Simulation summary

Task: estimate the DFT-r2SCAN result for Na3LiNp2N6 (C2/m).
Answer: me* 4.30 m₀

Q: What does DFT-r2SCAN give for Rh₅ZnB₂ (Immm, No. 71)?
A: The compression modulus is 230 GPa.

Q: What does DFT-r2SCAN give for Y₅ZnIn₄ (P4/mmm, No. 123)?
A: The yttrium 4d occupation number per atom is 2.2, the occupied Y 4d band centre relative to EF is -1.92 eV, the zinc 3d occupation number per atom is 9.9, the occupied Zn 3d band centre relative to EF is -7.34 eV, the indium 5s occupation number per atom is 1.2 and the occupied In 5s band centre relative to EF is -5.86 eV.

Task: estimate the DFT-r2SCAN result for Sr₂Pt₃Ga₄Al (P-4m2, No. 115).
Answer: Pt–Ga nearest-neighbor distance 2.55 Å, Ga–Al nearest-neighbor distance 2.61 Å and Sr–Ga nearest-neighbor distance 3.28 Å

Task: estimate the DFT-r2SCAN result for La₂Zn₂Ge (C2/m, No. 12).
Answer: mean imaginary part of the interband dielectric function from 800 to 2500 nm 40

Q: What does DFT-r2SCAN give for TiNb₂Ir (Ama2, No. 40)?
A: The calculated energy band gap is 0.0 eV.

Task: estimate the r²SCAN+U shifted to the HSE06 gap result for TlSrUBr₆ (P-31c, No. 163).
Answer: static index of refraction (electronic only) 1.82, high-frequency relative permittivity 3.30, optical constant n at 589 nm 1.88, double refraction at long wavelengths 0.024, Δn at 589 nm 0.026 and νd 16

Q: What does DFT-r2SCAN give for Zr₃Co₈Zn (R3m, No. 160)?
A: The zirconium 4d occupation number per atom is 3.3, the occupied Zr 4d band centre relative to EF is -2.68 eV, the cobalt 3d occupation number per atom is 7.8, the occupied Co 3d band centre relative to EF is -2.52 eV, the zinc 3d occupation number per atom is 9.9 and the occupied Zn 3d band centre relative to EF is -7.42 eV.

Task: estimate the DFT-r2SCAN result for Rb₂Cu(CO₃)₂ (C2/m, No. 12).
Answer: C–O nearest-neighbor distance 1.25 Å, Cu–O nearest-neighbor distance 1.94 Å and Rb–O nearest-neighbor distance 2.85 Å

Task: estimate the r²SCAN+SOC result for BaThAs2 (R-3m).
Answer: valence-band spin-orbit splitting ΔSO 0.27 eV, VB spin splitting 0.00 meV, linear-in-k valence-band spin-splitting parameter 0.00 eV Å, CB spin splitting 0.00 meV and spin-splitting parameter α of the conduction band 0.00 eV Å

Task: estimate the DFT-r2SCAN result for Y₂NiRuGa₄ (Amm2, No. 38).
Answer: gallium 4s occupation number per atom 1.1, occupied Ga 4s band centre relative to EF -6.65 eV, gallium 4p occupation number per atom 2.2 and occupied Ga 4p band centre relative to EF -2.90 eV

Q: What does DFT-r2SCAN give for Y₂GeO₅ (C2/c, No. 15)?
A: The elastic tensor component C44 is 49.8 GPa, the elastic tensor component C55 is 70.3 GPa, the elastic tensor component C66 is 43.9 GPa, the elastic tensor component C15 is -10.2 GPa, the elastic tensor component C25 is -1.0 GPa and the elastic tensor component C35 is 22.4 GPa.

Q: What does DFT-r2SCAN give for LaSc₅Ru₆ (Immm, No. 71)?
A: The ruthenium 4d occupation number per atom is 7.5 and the occupied Ru 4d band centre relative to EF is -1.76 eV.

Q: What does DFT-r2SCAN give for Pd₂AgAu₃ (Fddd, No. 70)?
A: The L* value is 79, the color coordinate a* is 1, the CIELAB yellow-blue coordinate b* is 4 and the metric chroma C*ab is 4.

Q: What does r²SCAN+rVV10 give for LaAgMgTe₃ (P2₁/m, No. 11)?
A: The principal EFG component Vzz at the Ag site is 1.24 ×10²¹ V/m², the η of the EFG at Ag is 0.29, the principal EFG component Vzz at the La site is -7.05 ×10²¹ V/m², the η of the EFG at La is 0.33, the La NQCC (absolute value) is 35.1 MHz and the highest zero-field quadrupole resonance frequency of the La nuclei is 7.44 MHz.

Q: What does r²SCAN+U+rVV10 give for Fe(NH₃)₂C₂O₄ (C2/c, No. 15)?
A: The mean Bader atomic volume of iron is 10.3 Å³, the mean Bader atomic volume of carbon is 5.3 Å³, the mean Bader atomic volume of oxygen is 16.3 Å³, the mean Bader atomic volume of nitrogen is 17.3 Å³ and the mean Bader atomic volume of hydrogen is 3.6 Å³.